Calculated properties

Q: What does GGA-PBEsol give for orthorhombic ZrTa3Si4 (#25) (at 6 gigapascals)?
A: The electronic density of states near the Fermi level (within about 0.2 eV) is 0.415 states/eV per atom.